[r2SCAN meta-GGA] O_i in a-Ga-Zn-O (Ga:Zn = 2:1), charge -1, with O bonded to Ga at 2.03 Å, Zn at 2.04 Å, Zn at 2.05 Å, Zn at 2.06 Å (remark: a learned potential made the glass): Bader charge of that O = -1.06 e